Computed values

1. Ni₆Lu₃Si₂ (Im3̄m), relaxed using the r2SCAN functional: r²SCAN + Boltzmann transport with a constant relaxation time (remark: this method missed its lab check on Hall coefficients for a constant mean free path) ordinary weak-field Hall coefficient at 295 K (negative if electron-like) -12.0 ×10⁻¹⁰ m³/C
2. L10 ZnPt (P4/mmm): r²SCAN + Boltzmann transport with electron-phonon scattering (remark: this method missed its lab check on Hall coefficients for a constant mean free path) ordinary weak-field Hall coefficient at 295 K (negative if electron-like) (field along a) 0.015 ×10⁻¹⁰ m³/C, ordinary weak-field Hall coefficient at 295 K (negative if electron-like) (field along c) 1.98 ×10⁻¹⁰ m³/C, ordinary weak-field Hall coefficient at 295 K (negative if electron-like) (averaged over directions) 0.669 ×10⁻¹⁰ m³/C, phonon-limited Hall mobility at 295 K (from the means over directions) 22 cm²/(V s)
3. Pd5AlI2 (I4/mmm), r2SCAN structure: r²SCAN + Boltzmann transport with a constant mean free path (remark: this method missed its lab check; without dispersion, so weakly bound layers or chains may lie too far apart; so anisotropic that a polycrystal's value can lie far from the mean) ordinary weak-field Hall coefficient at 295 K (negative if electron-like) (field along a) -3.23 ×10⁻¹⁰ m³/C, ordinary weak-field Hall coefficient at 295 K (negative if electron-like) (field along c) -4.48 ×10⁻¹⁰ m³/C, ordinary weak-field Hall coefficient at 295 K (negative if electron-like) (averaged over directions) -3.64 ×10⁻¹⁰ m³/C
4. Ta5N6 (P63/mcm), r2SCAN structure: HSE06 + Boltzmann transport with a constant relaxation time (remark: the same calculation in r2SCAN missed its lab check on Hall coefficients for a constant mean free path; a component's sign depends on the scattering that is assumed) ordinary weak-field Hall coefficient at 295 K (negative if electron-like) (field along a) -7.63 ×10⁻¹⁰ m³/C, ordinary weak-field Hall coefficient at 295 K (negative if electron-like) (field along c) -2.47 ×10⁻¹⁰ m³/C, ordinary weak-field Hall coefficient at 295 K (negative if electron-like) (averaged over directions) -5.91 ×10⁻¹⁰ m³/C
5. La₂B₃Cl (P6̄m2), relaxed using the r2SCAN functional: PBEsol + Boltzmann transport with a constant mean free path (remark: the same calculation in r2SCAN missed its lab check; the mean Hall coefficient's sign depends on the scattering that is assumed) ordinary weak-field Hall coefficient at 295 K (negative if electron-like) (field along a) -3.08 ×10⁻¹⁰ m³/C, ordinary weak-field Hall coefficient at 295 K (negative if electron-like) (field along c) 0.189 ×10⁻¹⁰ m³/C, ordinary weak-field Hall coefficient at 295 K (negative if electron-like) (averaged over directions) -1.99 ×10⁻¹⁰ m³/C
6. Ni₄LuAs₂ (P4₂/mnm), relaxed using the r2SCAN functional: PBEsol + Boltzmann transport with a constant relaxation time (remark: the same calculation in r2SCAN missed its lab check on Hall coefficients for a constant mean free path; the mean Hall coefficient's sign depends on the scattering that is assumed; so anisotropic that a polycrystal's value can lie far from the mean) ordinary weak-field Hall coefficient at 295 K (negative if electron-like) (field along a) 1.24 ×10⁻¹⁰ m³/C, ordinary weak-field Hall coefficient at 295 K (negative if electron-like) (field along c) 6.71 ×10⁻¹⁰ m³/C, ordinary weak-field Hall coefficient at 295 K (negative if electron-like) (averaged over directions) 3.06 ×10⁻¹⁰ m³/C
7. AlNb₂C MAX phase (P6₃/mmc), relaxed using the r2SCAN functional: LAK + Boltzmann transport with a constant relaxation time (remark: the same calculation in r2SCAN missed its lab check on Hall coefficients for a constant mean free path; so anisotropic that a polycrystal's value can lie far from the mean) ordinary weak-field Hall coefficient at 295 K (negative if electron-like) (field along a) -4.45 ×10⁻¹⁰ m³/C, ordinary weak-field Hall coefficient at 295 K (negative if electron-like) (field along c) -0.396 ×10⁻¹⁰ m³/C, ordinary weak-field Hall coefficient at 295 K (negative if electron-like) (averaged over directions) -3.10 ×10⁻¹⁰ m³/C
8. cubic zirconium trialuminide, relaxed using the r2SCAN functional: r²SCAN+SOC + Boltzmann transport with a constant mean free path (remark: the same calculation in r2SCAN missed its lab check) ordinary weak-field Hall coefficient at 295 K (negative if electron-like) -2.43 ×10⁻¹⁰ m³/C
9. CdZr₂ (I4/mmm), relaxed using the r2SCAN functional: r²SCAN + Boltzmann transport with a constant relaxation time (remark: this method missed its lab check on Hall coefficients for a constant mean free path; a component's sign depends on the scattering that is assumed) ordinary weak-field Hall coefficient at 295 K (negative if electron-like) (field along a) 6.77 ×10⁻¹⁰ m³/C, ordinary weak-field Hall coefficient at 295 K (negative if electron-like) (field along c) -0.804 ×10⁻¹⁰ m³/C, ordinary weak-field Hall coefficient at 295 K (negative if electron-like) (averaged over directions) 4.25 ×10⁻¹⁰ m³/C
10. 1H-AlCaSi (P6̄m2), relaxed using the r2SCAN functional: LAK + Boltzmann transport with a constant relaxation time (remark: the same calculation in r2SCAN missed its lab check on Hall coefficients for a constant mean free path; the mean Hall coefficient's sign depends on the scattering that is assumed) ordinary weak-field Hall coefficient at 295 K (negative if electron-like) (field along a) 0.695 ×10⁻¹⁰ m³/C, ordinary weak-field Hall coefficient at 295 K (negative if electron-like) (field along c) 0.235 ×10⁻¹⁰ m³/C, ordinary weak-field Hall coefficient at 295 K (negative if electron-like) (averaged over directions) 0.542 ×10⁻¹⁰ m³/C
11. Bi₃Sr₂ (Pnna), DFT structure at the r2SCAN level, a axis longest and c shortest: r²SCAN + Boltzmann transport with a constant mean free path (remark: this method missed its lab check; without dispersion, so weakly bound layers or chains may lie too far apart; so anisotropic that a polycrystal's value can lie far from the mean) ordinary weak-field Hall coefficient at 295 K (negative if electron-like) (field along a) 1.65 ×10⁻¹⁰ m³/C, ordinary weak-field Hall coefficient at 295 K (negative if electron-like) (field along b) -11.6 ×10⁻¹⁰ m³/C, ordinary weak-field Hall coefficient at 295 K (negative if electron-like) (field along c) -9.97 ×10⁻¹⁰ m³/C, ordinary weak-field Hall coefficient at 295 K (negative if electron-like) (averaged over directions) -6.64 ×10⁻¹⁰ m³/C
12. SrAl2 (Imma), r2SCAN structure, axes a < c < b: r²SCAN + Boltzmann transport with a constant relaxation time (remark: this method missed its lab check on Hall coefficients for a constant mean free path; a component's sign depends on the scattering that is assumed; so anisotropic that a polycrystal's value can lie far from the mean) ordinary weak-field Hall coefficient at 295 K (negative if electron-like) (field along a) 6.71 ×10⁻¹⁰ m³/C, ordinary weak-field Hall coefficient at 295 K (negative if electron-like) (field along b) 21.9 ×10⁻¹⁰ m³/C, ordinary weak-field Hall coefficient at 295 K (negative if electron-like) (field along c) 9.16 ×10⁻¹⁰ m³/C, ordinary weak-field Hall coefficient at 295 K (negative if electron-like) (averaged over directions) 12.6 ×10⁻¹⁰ m³/C
13. CoScB₄ (Pbam), crystal structure from r2SCAN, cell edges c, a, b in order of increasing length: PBEsol + Boltzmann transport with a constant mean free path (remark: the same calculation in r2SCAN missed its lab check; the mean Hall coefficient's sign depends on the scattering that is assumed) ordinary weak-field Hall coefficient at 295 K (negative if electron-like) (field along a) -0.957 ×10⁻¹⁰ m³/C, ordinary weak-field Hall coefficient at 295 K (negative if electron-like) (field along b) 3.06 ×10⁻¹⁰ m³/C, ordinary weak-field Hall coefficient at 295 K (negative if electron-like) (field along c) -4.01 ×10⁻¹⁰ m³/C, ordinary weak-field Hall coefficient at 295 K (negative if electron-like) (averaged over directions) -0.638 ×10⁻¹⁰ m³/C
14. tetragonal RuTa, relaxed using the r2SCAN functional: r²SCAN + Boltzmann transport with a constant relaxation time (remark: this method missed its lab check on Hall coefficients for a constant mean free path; the lattice has imaginary phonons at 295 K in one or more functionals; the mean Hall coefficient's sign depends on the scattering that is assumed) ordinary weak-field Hall coefficient at 295 K (negative if electron-like) (field along a) 0.109 ×10⁻¹⁰ m³/C, ordinary weak-field Hall coefficient at 295 K (negative if electron-like) (field along c) 0.159 ×10⁻¹⁰ m³/C, ordinary weak-field Hall coefficient at 295 K (negative if electron-like) (averaged over directions) 0.126 ×10⁻¹⁰ m³/C
15. 6R-CaGe2 (R-3m), r2SCAN structure: r²SCAN+SOC + Boltzmann transport with a constant mean free path (remark: the same calculation in r2SCAN missed its lab check; the mean Hall coefficient's sign depends on the scattering that is assumed) ordinary weak-field Hall coefficient at 295 K (negative if electron-like) (field along a) -58.0 ×10⁻¹⁰ m³/C, ordinary weak-field Hall coefficient at 295 K (negative if electron-like) (field along c) -60.7 ×10⁻¹⁰ m³/C, ordinary weak-field Hall coefficient at 295 K (negative if electron-like) (averaged over directions) -58.9 ×10⁻¹⁰ m³/C
16. NbSiAs (P4/nmm), r2SCAN structure: LAK + Boltzmann transport with a constant mean free path (remark: the same calculation in r2SCAN missed its lab check; the mean Hall coefficient's sign depends on the scattering that is assumed) ordinary weak-field Hall coefficient at 295 K (negative if electron-like) (field along a) -7.72 ×10⁻¹⁰ m³/C, ordinary weak-field Hall coefficient at 295 K (negative if electron-like) (field along c) 14.5 ×10⁻¹⁰ m³/C, ordinary weak-field Hall coefficient at 295 K (negative if electron-like) (averaged over directions) -0.310 ×10⁻¹⁰ m³/C
17. Sc3TlB (Pm-3m), r2SCAN structure: r²SCAN+SOC + Boltzmann transport with a constant relaxation time (remark: the same calculation in r2SCAN missed its lab check on Hall coefficients for a constant mean free path) ordinary weak-field Hall coefficient at 295 K (negative if electron-like) 9.79 ×10⁻¹⁰ m³/C
18. CaZnSn (P63/mmc), r2SCAN structure: r²SCAN+SOC + Boltzmann transport with a constant mean free path (remark: the same calculation in r2SCAN missed its lab check; the mean Hall coefficient's sign depends on the scattering that is assumed; so anisotropic that a polycrystal's value can lie far from the mean) ordinary weak-field Hall coefficient at 295 K (negative if electron-like) (field along a) -74.0 ×10⁻¹⁰ m³/C, ordinary weak-field Hall coefficient at 295 K (negative if electron-like) (field along c) -18.5 ×10⁻¹⁰ m³/C, ordinary weak-field Hall coefficient at 295 K (negative if electron-like) (averaged over directions) -55.5 ×10⁻¹⁰ m³/C
19. Re₂P (Pnma), crystal structure from r2SCAN, cell edges b, a, c in order of increasing length: PBEsol + Boltzmann transport with a constant mean free path (remark: the same calculation in r2SCAN missed its lab check) ordinary weak-field Hall coefficient at 295 K (negative if electron-like) (field along a) -1.51 ×10⁻¹⁰ m³/C, ordinary weak-field Hall coefficient at 295 K (negative if electron-like) (field along b) -1.62 ×10⁻¹⁰ m³/C, ordinary weak-field Hall coefficient at 295 K (negative if electron-like) (field along c) 0.756 ×10⁻¹⁰ m³/C, ordinary weak-field Hall coefficient at 295 K (negative if electron-like) (averaged over directions) -0.790 ×10⁻¹⁰ m³/C
20. TiNi2Cu (Pmmn), r2SCAN structure, axes a < c < b: r²SCAN + Boltzmann transport with a constant mean free path (remark: this method missed its lab check; so anisotropic that a polycrystal's value can lie far from the mean) ordinary weak-field Hall coefficient at 295 K (negative if electron-like) (field along a) 2.03 ×10⁻¹⁰ m³/C, ordinary weak-field Hall coefficient at 295 K (negative if electron-like) (field along b) -0.351 ×10⁻¹⁰ m³/C, ordinary weak-field Hall coefficient at 295 K (negative if electron-like) (field along c) 0.831 ×10⁻¹⁰ m³/C, ordinary weak-field Hall coefficient at 295 K (negative if electron-like) (averaged over directions) 0.838 ×10⁻¹⁰ m³/C
21. Zn₂Ca (Imma), r2SCAN-relaxed structure, a < b < c: r²SCAN + Boltzmann transport with a constant relaxation time (remark: this method missed its lab check on Hall coefficients for a constant mean free path; the mean Hall coefficient's sign depends on the scattering that is assumed) ordinary weak-field Hall coefficient at 295 K (negative if electron-like) (field along a) -1.68 ×10⁻¹⁰ m³/C, ordinary weak-field Hall coefficient at 295 K (negative if electron-like) (field along b) 1.64 ×10⁻¹⁰ m³/C, ordinary weak-field Hall coefficient at 295 K (negative if electron-like) (field along c) 2.42 ×10⁻¹⁰ m³/C, ordinary weak-field Hall coefficient at 295 K (negative if electron-like) (averaged over directions) 0.793 ×10⁻¹⁰ m³/C
22. Au₅Ba (P6/mmm), relaxed using the r2SCAN functional: r²SCAN+SOC + Boltzmann transport with a constant mean free path (remark: the same calculation in r2SCAN missed its lab check; a component's sign depends on the scattering that is assumed; so anisotropic that a polycrystal's value can lie far from the mean) ordinary weak-field Hall coefficient at 295 K (negative if electron-like) (field along a) -1.09 ×10⁻¹⁰ m³/C, ordinary weak-field Hall coefficient at 295 K (negative if electron-like) (field along c) -4.09 ×10⁻¹⁰ m³/C, ordinary weak-field Hall coefficient at 295 K (negative if electron-like) (averaged over directions) -2.09 ×10⁻¹⁰ m³/C
23. ZnPt₅P (P4/mmm), relaxed using the r2SCAN functional: r²SCAN+SOC + Boltzmann transport with a constant mean free path (remark: the same calculation in r2SCAN missed its lab check) ordinary weak-field Hall coefficient at 295 K (negative if electron-like) (field along a) 5.97 ×10⁻¹⁰ m³/C, ordinary weak-field Hall coefficient at 295 K (negative if electron-like) (field along c) 2.14 ×10⁻¹⁰ m³/C, ordinary weak-field Hall coefficient at 295 K (negative if electron-like) (averaged over directions) 4.70 ×10⁻¹⁰ m³/C
24. Li (Im-3m): r²SCAN + Boltzmann transport with electron-phonon scattering (remark: this method missed its lab check on Hall coefficients for a constant mean free path) ordinary weak-field Hall coefficient at 295 K (negative if electron-like) -1.43 ×10⁻¹⁰ m³/C, phonon-limited Hall mobility at 295 K 15 cm²/(V s)
25. Ru₂YSi₂ (I4/mmm), relaxed using the r2SCAN functional: r²SCAN+SOC + Boltzmann transport with a constant relaxation time (remark: the same calculation in r2SCAN missed its lab check on Hall coefficients for a constant mean free path) ordinary weak-field Hall coefficient at 295 K (negative if electron-like) (field along a) 2.50 ×10⁻¹⁰ m³/C, ordinary weak-field Hall coefficient at 295 K (negative if electron-like) (field along c) 1.29 ×10⁻¹⁰ m³/C, ordinary weak-field Hall coefficient at 295 K (negative if electron-like) (averaged over directions) 2.09 ×10⁻¹⁰ m³/C
26. Nb₇P₄ (C2/m), structure optimized with r2SCAN, axes chosen so that a > c > b: r²SCAN + Boltzmann transport with a constant relaxation time (remark: this method missed its lab check on Hall coefficients for a constant mean free path) ordinary weak-field Hall coefficient at 295 K (negative if electron-like) (averaged over directions) -4.68 ×10⁻¹⁰ m³/C
27. MgCu2-type Pd₂Ba, relaxed using the r2SCAN functional: LAK + Boltzmann transport with a constant mean free path (remark: the same calculation in r2SCAN missed its lab check; the mean Hall coefficient's sign depends on the scattering that is assumed) ordinary weak-field Hall coefficient at 295 K (negative if electron-like) -28.4 ×10⁻¹⁰ m³/C
28. Pt₂Ca₂Ge (C2/c), structure optimized with r2SCAN, axes chosen so that a > c > b: HSE06 + Boltzmann transport with a constant mean free path (remark: the same calculation in r2SCAN missed its lab check; the mean Hall coefficient's sign depends on the scattering that is assumed; so anisotropic that a polycrystal's value can lie far from the mean) ordinary weak-field Hall coefficient at 295 K (negative if electron-like) (averaged over directions) -0.380 ×10⁻¹⁰ m³/C
29. Heusler InCu₂Sc (Fm3̄m), relaxed using the r2SCAN functional: r²SCAN + Boltzmann transport with a constant mean free path (remark: this method missed its lab check; the mean Hall coefficient's sign depends on the scattering that is assumed; the bands' parts of the mean Hall coefficient nearly cancel, so unequal scattering could change even its sign) ordinary weak-field Hall coefficient at 295 K (negative if electron-like) 1.63 ×10⁻¹⁰ m³/C
30. RbTe₂O₆ (Fd3̄m), relaxed using the r2SCAN functional: PBEsol + Boltzmann transport with a constant relaxation time (remark: the same calculation in r2SCAN missed its lab check on Hall coefficients for a constant mean free path; the mean Hall coefficient's sign depends on the scattering that is assumed) ordinary weak-field Hall coefficient at 295 K (negative if electron-like) -19.8 ×10⁻¹⁰ m³/C
31. Pt₂SrAs₂ (P2₁/c), structure optimized with r2SCAN, axes chosen so that a > c > b: PBEsol + Boltzmann transport with a constant relaxation time (remark: the same calculation in r2SCAN missed its lab check on Hall coefficients for a constant mean free path; a component's sign depends on the scattering that is assumed; so anisotropic that a polycrystal's value can lie far from the mean) ordinary weak-field Hall coefficient at 295 K (negative if electron-like) (averaged over directions) 3.45 ×10⁻¹⁰ m³/C
32. ThSi2-type barium digermanide, relaxed using the r2SCAN functional: PBEsol + Boltzmann transport with a constant mean free path (remark: the same calculation in r2SCAN missed its lab check) ordinary weak-field Hall coefficient at 295 K (negative if electron-like) (field along a) -2.18 ×10⁻¹⁰ m³/C, ordinary weak-field Hall coefficient at 295 K (negative if electron-like) (field along c) 5.29 ×10⁻¹⁰ m³/C, ordinary weak-field Hall coefficient at 295 K (negative if electron-like) (averaged over directions) 0.310 ×10⁻¹⁰ m³/C